DFT-r2SCAN gives Al2Ir3Ti3 (P4/mmm) an energy of formation of -0.85 eV/atom.
r2SCAN+rVV10 predicts that Mg2BaLi4 (I4/mmm) has an energy of formation of -0.02 eV/atom.